* VW3CN3 [P3m1]: PBEsol volume 10 Å³/atom
* ordered PbS<sub>0.2</sub>Se<sub>0.8</sub> [I4/mmm], under biaxial strain of -0.75% in the (110) plane: GFN1-xTB (tight binding) volume 25 Å³/atom
* AlInAsSb [Pmm2], constrained to the GaAlAsSb lattice: MACE-MPA-0 (machine-learned potential) shear modulus (Hill average) 21.72 GPa, Young's modulus (Hill average) 60.01 GPa
* ZrCrO<sub>3</sub> [Pnma]: r²SCAN (remark: not the ground state) lattice constant a 5.331 Å, lattice constant b 9.177 Å, lattice constant c 4.880 Å, density 5.321 g/cm³, mean distance to the nearest neighbour 2.012 Å
* ordered W<sub>0.5</sub>Mo<sub>0.5</sub>O<sub>3</sub> [P2<sub>1</sub>/m], P21/m ordered phase, 0% dissimilar pairs: rev-vdW-DF2 energy of formation -2.1 eV/atom
* Zn<sub>4</sub>S<sub>3</sub>O [Cm]: PBEsol shortest distance from O to its first shell of neighbours 2.008 Å, longest distance from O to its first shell of neighbours 2.114 Å
* In<sub>4</sub>Cu<sub>7</sub>Ni [P-3m1], under an applied pressure of 4 GPa: PET-OMat-S (machine-learned potential) volume 14 Å³/atom
* barium aluminum tantalate [P4/mmm], strained +5.4% in shear between [100] and [001]: HSE06@PBE theoretical band gap 2.8 eV
* InBiSe<sub>3</sub>, two-dimensional crystal: LDA theoretical smallest direct gap 0.567 eV
* SnTaSi<sub>8</sub>C<sub>10</sub> [R3m]: PBE density of states within about 0.4 eV of the Fermi level 0.101 states/eV per atom
* thiospinel cobalt(II,III) sulfide, under biaxial strain of +1.5% in the (001) plane: MACE-MPA-0 (machine-learned potential) energy relative to the unstrained cell 4.235 meV/atom, mean in-plane stress, positive in tension 3.076 GPa
* Al<sub>2</sub>LaGe<sub>2</sub> [P-3m1], +1.5% (0001) biaxial strain, out-of-plane dimension fixed: PBEsol (remark: without LO-TO splitting) top optical phonon 278 cm-1